With r²SCAN+rVV10, we obtain for LaGeSe₃ [P2₁/c] an enthalpy of formation of -1.34 eV atom⁻¹.
Calculations on the (0001) face of KTi₆Sb₈ [P6/mmm] with r²SCAN+rVV10 yield a work function φ of 3.38 eV.
Calculations on the (102) face of La₃CoGa₂ [P4/mmm] with r2SCAN meta-GGA yield a γ_surf of 0.87 J/m².
With r²SCAN+rVV10, we obtain for NaLiSc₂Te₄ [Cccm] an enthalpy of formation of -1.36 eV atom⁻¹.